amorphous InGaZnO4, O atom (bonded to 2 In and 2 Ga; 3.45 Å from the defect) at an O vacancy (charge +2; the missing O was bonded to 3 In and 1 Zn; nearest metals In at 2.2 Å, In at 2.4 Å, Zn at 2.5 Å, In at 2.5 Å and Zn at 3.1 Å) by LAK on r2SCAN geometries (remark: such values missed their lab check; a learned potential made the glass) => ¹⁷O C_Q -1.80 MHz